| compound | system | method | remark | shortest distance from the molecule's O to the surface's Ta [Å] | shortest distance from the molecule's H to the surface's O [Å] | net Bader charge of the adsorbed molecule [e] |
|---|---|---|---|---|---|---|
| a-Ta2O5 slab with 4.7 surface OH per nm² | H2O adsorbed on a full inhibitor layer of (dimethylamino)trimethylsilane (bound by SiMe3(NMe2) + H* → SiC3H9* + C2H7N; 3.9 per nm²), slab cell with a surface area of 1.27 nm² | r²SCAN+rVV10 | one patch of a glass that a learned potential made; the slab has a lower form | 2.26 | 2.22 | 0.04 |